Calculated properties

r²SCAN gives a Ga atom (bonded to 4 O; 2.84 Å from the defect) at an O vacancy holding one H (charge +1; as H on metal; the missing O was bonded to 3 In and 1 Ga; nearest metals In at 2.0 Å, In at 2.2 Å, In at 2.3 Å, Ga at 2.8 Å and Zn at 3.2 Å) in amorphous In-Ga-Zn oxide (In:Ga:Zn = 3:1:2) (remark: not checked against measurements; a learned potential made the glass; without the cell's charged background, about 0.2 eV higher per unit of positive charge; with the core hole its sign may differ) a ΔEB(Ga 1s, initial state) with respect to the pristine-film Ga average of 0.10 eV and a change in the atom's initial-state Ga 1s binding energy on introducing the defect of 0.06 eV.
LAK gives beta-MgPd3 (remark: not checked against measurements) a Fermi surface area (both spin channels included) of 35.4 Å⁻², an average carrier speed at the Fermi level of 6.60 ×10⁵ m/s and a Fermi-level DOS per atom of 0.830 states/(eV atom).
rev-vdW-DF2 on r2SCAN+rVV10 geometries predicts that one Cl2 molecule in H-free amorphous silicon oxycarbide with 9 at.% C (Si42C10O64 model) (diffusion bottleneck of a single cell, in an Si9O9 ring, centered 2.43 Å from the closest atom of the guest-free glass, closest contact d(Cl–O) = 2.63 Å) (remark: not checked against measurements; the glass is a bond-switching model; for the intact gas, which may also react with the glass) has an activation energy for permeation, from the gas phase to the top of the easiest path through the glass of 0.85 eV and a migration energy Em (deepest site to the peak of the lowest-barrier path across the glass) of 1.41 eV.
a mean-field microkinetic model on r2SCAN+rVV10//rev-vdW-DF2 (worse than guessing on published processes) predicts that thermal Ir ALD on Ir(111) with CpIr(C2H4)2 as the precursor and H2O2 as the co-reactant (doses: 10 Pa for 2 s then 100 Pa for 10 s, with 5 s purges) (remark: this model missed its lab check; the model has no sink for the precursor's carbon, so any that stays limits growth; no sign that the precursor is stable) has an ALD window upper limit (scan range 50–400 °C) of 400 °C.
ωB97M-V//PBE0-D3(BJ) predicts that the gas-phase reaction SiH3OCH(CH2N(CH3)2)(CH3) → Hdmap + SiH2 (Hdmap: 1-dimethylamino-2-propanol) (remark: this method missed its lab check on main-group barriers; the saddle lies below the separated products) has an activation enthalpy of an individual reaction step at 298 K of 265.8 kJ/mol.
harmonic transition-state theory on RPBE//rev-vdW-DF2 predicts that H atom transfer from adsorbed CH3C(CH)OH to the Al-terminated RuAl(100) surface, leaving CH3C(CH)O* has a log10 of the rate constant of the forward reaction in s⁻¹ at 200 °C of 9.1, a log10 of the rate constant of the forward reaction in s⁻¹ at 300 °C of 9.7, a log10 of the rate constant of the forward reaction in s⁻¹ at 400 °C of 10.1 and a lg(k_rev/s⁻¹) at 300 °C, site-normalised, unit coverages of 0.3.
scalar-relativistic MP2 predicts that an isolated pair of neutral Fe and Rb atoms (lowest electronic state found, relative to the separate atoms) (remark: not checked against measurements) has an E_int at R = 0.35 Å of 4370.5 eV, an E_int at R = 0.4 Å of 2997.6 eV, an E_int at R = 0.45 Å of 2141.1 eV, an E_int at R = 0.5 Å of 1572.0 eV, an E_int at R = 0.6 Å of 883.6 eV and an E_int at R = 0.7 Å of 519.2 eV.
PBEsol on r2SCAN geometries gives one impact of a neutral 14.3 eV Xe atom on clean Pt(111) surface (snapshot at maximum force on the projectile, 45° off normal, 0 K slab, initial line of flight 1.40 and 1.12 Å from two outermost-layer Pt atoms) (remark: not checked against measurements; one trajectory, not a mean) a potential energy relative to the slab at rest and the projectile at infinity of 4.64 eV.
HISS gives C interstitial near SiO2 on polar-face 4H-SiC (0.9 Å into the amorphous SiO2 from interface 2, the C face, (000-1), of 4H-SiC against SiO2, bonded to 2 O + 1 Si at charge +1, bonded to 2 O + 2 Si at charge -2, Fermi level at the VBM of 4H-SiC, against graphite) (remark: one site in one model; includes a wider rearrangement of the stack; the defect moves or rebonds away from this site; its depth differs with its charge; not checked against measurements) an E_f (q = -1) of 6.06 eV.
HSE predicts that an O atom (bonded to 2 Si at 1.63 to 1.65 Å with an angle of 147°; 1.6 Å from the defect's centre; 0.1 Å into the Si from the Si/SiO2 interface at the channel's upper face) at a Si dangling bond (backed by two Si and one O) (charge 0; spin moment 1 μB; 0.6 Å into the Si from the Si/SiO2 interface at the channel's upper face) in a stack of HfO2/SiO2/Si(001) stack with Al doping in the dielectric (remark: one small model of the interface) has an oxygen partial atomic charge (IAO scheme, ground state) of -0.89 e.
ωB97M-V//ωB97X-D3(BJ) gives the gas-phase dissociation InMe(CF3)⁺ → In(CF3)⁺ + CH3 (remark: not checked against measurements) a dissociation energy at 0 K of 2.30 eV.
r²SCAN predicts that an O atom (neighbours Ga at 1.83 Å (which has 3 O), Zn at 1.95 Å (4 O), Zn at 2.01 Å (4 O); 3.25 Å from the defect) at an O vacancy (charge +1; the missing O was bonded to 1 Ga and 3 Zn; nearest metals Ga at 1.7 Å, Zn at 1.8 Å, Zn at 2.6 Å, Zn at 2.6 Å and Zn at 3.5 Å) in amorphous gallium-zinc oxide (1:2 Ga:Zn) (remark: not checked against measurements; a learned potential made the glass; this form is never the stable one in HSE06) has a ¹⁷O isotropic hyperfine coupling constant of -46.2 MHz, a ¹⁷O hyperfine principal value (smallest in magnitude) of -33.6 MHz, an intermediate-magnitude principal value of the ¹⁷O hyperfine tensor of -33.9 MHz and a ¹⁷O hyperfine coupling Azz (largest-magnitude principal value) of -71.2 MHz.
transition-state theory on r2SCAN+rVV10 predicts that the etch step (*Ge)GeF3 + HF(g) → *GeH + GeF4(g) (HF breaking the last Ge-Ge back bond; once the site has reacted with 2 HF) on Ge(111), with one H on each top Ge atom (1.25 nm² cell) (remark: this method missed its lab check on barriers; a barrierless path may exist; other bonds change too) has a log10 of the forward rate per vacant site (s⁻¹) from the gas at a reactant partial pressure of 1 Torr and 25 °C of -22.3, a log10 of the forward rate per vacant site (s⁻¹) from the gas at a reactant partial pressure of 1 Torr and 250 °C of -11.6, a log10 of the forward rate per vacant site (s⁻¹) from the gas at a reactant partial pressure of 1 Torr and 600 °C of -5.8, a log10 of the rate constant in s⁻¹ for reaction from the adsorbed state at 25 °C of -19.3, a log10 of the rate constant in s⁻¹ for reaction from the adsorbed state at 250 °C of -6.0 and a log10 of the rate constant in s⁻¹ for reaction from the adsorbed state at 600 °C of 1.1.
rev-vdW-DF2 gives CH3NCH adsorbed on Al-terminated Al3Ta(110) an adsorbate net charge from Bader charge analysis of -0.90 e, a ΔΦ (after minus before adsorption) at one adsorbate per 1.4 nm² of -0.40 eV and a top harmonic vibrational frequency of the adsorbed species of 3008 cm⁻¹.
B2GP-PLYP-D3(BJ)//ωB97X-D3(BJ) predicts that dissociative electron attachment to gas-phase GeCl3(O2CH) yielding rearranged GeCl2(O2CH)⁻ and Cl (remark: not checked against measurements) has a thermochemical threshold Eth(0 K) of -0.14 eV.
transition-state theory on HSE06-D3(BJ)//r2SCAN+rVV10 predicts that tetrakis(ethylmethylamido)hafnium adsorbed on bare amorphous Al2O3 (1.11 nm² cell, gas at 10 Pa) (remark: not checked against measurements; crowded by its periodic images; includes a rearrangement of the surface; one patch of a glass that a learned potential made) has a log10(equilibrium coverage) of the molecularly adsorbed species at 250 °C, as a fraction of sites and with reactions neglected of 0.0.
r2SCAN+rVV10//rev-vdW-DF2 predicts that the reaction CHCHCH* → C2H2* + CH* on Cu(111) (remark: not checked against measurements) has a reaction energy relative to isolated adsorbed species, without coadsorbate interactions of 0.89 eV.
GGA-PBEsol predicts that the In solute atom at the (0001) surface of ruthenium (Ru) (space group P6_3/mmc) (terrace adsorption of atomic In at the hcp hollow, line density 1/(8.1 Å) parallel to the close-packed B ledge (triangular riser), unreconstructed (01-19) vicinal face, terraces of mean width 10.5 Å bounded alternately by A and B ledges) (remark: converged only to about 0.04 eV) has a work function change relative to the clean surface of -0.17 eV.
B2GP-PLYP-D3(BJ)//ωB97X-D3(BJ) predicts that dissociative electron ionisation of isolated AsH2(NH2) (products: AsH2, NH2⁺, 2 e⁻) (remark: not checked against measurements) has a thermochemical threshold Eth(0 K) of 13.73 eV.
r²SCAN gives an O vacancy with added 2 H near the interface of amorphous Al2O3 on amorphous InGaZn4O7 (0.2 Å into the amorphous Al2O3 from interface 1) (remark: one site in one model; a nearby site is lower; a lower state of another sort isn't counted; a lower structure may be missing; its depth differs with its charge; not checked against measurements) a defect passivation energy, H2 molecule reference, mid-gap Fermi level of amorphous InGaZn4O7 (negative = energy released) of -0.94 eV.
HSE06 on r2SCAN geometries predicts that interstitial H (charge 0; with a neutral H atom or a hole on O) in amorphous In-Ga-Zn oxide (In:Ga:Zn = 4:2:3) (remark: not checked against measurements; a learned potential made the glass; such forms are almost never the stable ones; most sites ionize in HSE06) has a σ of the entire EPR pattern (In, Ga and H hfs), avg. of 4 sites of 21.9 mT, a σ of the entire EPR pattern (In, Ga and H hfs), min of 4 sites of 19.6 mT, a highest root-mean-square width of the overall ESR hyperfine envelope from In, Ga and H nuclei among 4 sites of 26.0 mT and a site-to-site variability (1σ) of the overall EPR envelope width, taken as a standard deviation, from In, Ga and H hyperfine structure (4 sites) of 2.9 mT.
ωB97M-V//ωB97X-D3(BJ) gives the gas-phase dissociation PbOCl⁻ → PbO + Cl⁻ (remark: not checked against measurements; unsure, as CCSD(T) disagrees) a dissociation energy at 0 K of 1.44 eV.
r²SCAN gives a sulfur divacancy (V_S–V_S) in molybdenite (molybdenum disulfide) (space group P6_3/mmc) (2H polytype, experimental lattice constants, charge state 0) (remark: the vacancy's electrons may be shared out unevenly) a Q_Mo (Bader, single atom at r = 1.6 Å from the defect centre) of 0.89 e, an average Bader charge of 2 Mo atoms 1.7 Å from the defect center of 0.90 e, an average Bader charge of 12 S atoms 3.4 Å from the defect center of -0.62 e and a Q_S (Bader, single atom at r = 5.0 Å from the defect centre) of -0.62 e.
r2SCAN+rVV10//rev-vdW-DF2 predicts that SiHI3 adspecies on the Si termination of C54 TiSi2(111) (remark: the same calculation in rev-vdW-DF2 missed its lab check; some starts fell apart, so it may be short-lived) has an adsorption energy, with more negative values meaning stronger binding of -0.64 eV and a reaction energy to form it from the gases HI, SiH4 and H2 of -2.75 eV.
r2SCAN+rVV10 gives an Au(110) substrate with a pseudomorphic Fe coating (remark: this method missed its lab check on wetting; two layers have merged into one denser, buckled layer) a formation energy per atom of monolayer 3 relative to the unstrained bulk metal of -0.21 eV.
optB88-vdW//rev-vdW-DF2 predicts that Mo(NH)(OH)* decomposition to Mo(OH)N* + H* over Mo/N-terminated β-Mo2N(001) (remark: this method puts whole depositions too far uphill) has a reaction energy relative to isolated adsorbed species, without coadsorbate interactions of 0.24 eV.
transition-state theory on r2SCAN-D4//PBE0-D3(BJ) predicts that the gas-phase reaction Ru(acac)3 + HF → RuF(acac)2 + Hacac (acac: acetylacetonato) (remark: not checked against measurements; the saddle lies below the separated products; the barrier from the reactants' complex may be much higher) has a lg(k′/s⁻¹) at 200 °C and 100 Pa coreactant partial pressure, pseudo-first-order of -5.1, a lg(k′/s⁻¹) at 300 °C and 100 Pa coreactant partial pressure, pseudo-first-order of -3.7 and a lg(k′/s⁻¹) at 400 °C and 100 Pa coreactant partial pressure, pseudo-first-order of -2.8.
PBEsol on r2SCAN+rVV10 geometries gives a vacancy of O at the head-to-tail 90° domain wall on (011) in polar orthorhombic (Pca21) HfO2 (a twin that exchanges b and c, by the operation (a,c,b), charge +2, defect at (0.25, 0.75, 0.75) of the non-polar parent's cell, 3-fold O site, one defect per 74 Å² of wall) (remark: not checked against measurements; the periodic cell distorts the wall's potential step; a lower state, in which the wall leaves or distant rows reverse, isn't counted; the wall slides freely from some places; uncorrected for its images' field, which can attract the wall) an energy of attraction between the defect and the domain wall (negative if they repel) of 0.801 eV.
transition-state theory on r2SCAN+rVV10 predicts that MoCl5 adsorbed on a full inhibitor layer of acetylacetone (enol) (bound by Hacac + OH* → C5H7O2* + H2O; 3.1 per nm²), less one molecule per cell, on amorphous Ta2O5 surface with an OH density of 4.7 nm⁻² (surface cell area 1.27 nm²) (remark: not checked against measurements; one patch of a glass that a learned potential made; the slab has a lower form; with estimated vibrations) has an Arrhenius desorption activation energy of the intact molecule at 400 °C of 1.41 eV, a log10 of the pre-exponential factor for molecular desorption in s⁻¹ at 400 °C of 17.3, a 250 °C rate constant for desorption as the intact molecule, as log10(k/s⁻¹) of 3.7, a 400 °C rate constant for desorption as the intact molecule, as log10(k/s⁻¹) of 6.7 and a 550 °C rate constant for desorption as the intact molecule, as log10(k/s⁻¹) of 8.6.
r2SCAN+rVV10//rev-vdW-DF2 gives the reaction Co(tmeda)Cl2(g) + Si3H8(g) → CoSi2(s) + tmeda(g) + SiCl2(g) + 4 H2(g) (tmeda: tetramethylethylenediamine) (remark: this method missed its lab check, putting depositions too far uphill) a ΔE_elec of reaction of -0.25 eV, a Gibbs free energy change at 200 °C for gaseous reactants and products each at 1 bar of -2.61 eV, a Gibbs free energy change at 300 °C for gaseous reactants and products each at 1 bar of -3.04 eV and a Gibbs free energy change at 400 °C for gaseous reactants and products each at 1 bar of -3.47 eV.
optB88-vdW//rev-vdW-DF2 predicts that dissociation of adsorbed SiBrCl into SiBr* and Cl* on Si-terminated t-MoSi2(112) (tetragonal) (remark: not checked against measurements; the surface itself rearranges) has a reaction energy relative to isolated adsorbed species, without coadsorbate interactions of -0.21 eV.
r2SCAN+rVV10 on r2SCAN geometries predicts that one Zn interstitial in phosphorus-doped silica glass with one P per eight Si (ensemble mean over amorphous models, lowest-energy site in each) (remark: not checked against measurements; the glass is a bond-switching model) has a (2+/+) level relative to the valence band maximum of 2.47 eV and a (+/0) level relative to the valence band maximum of 2.50 eV.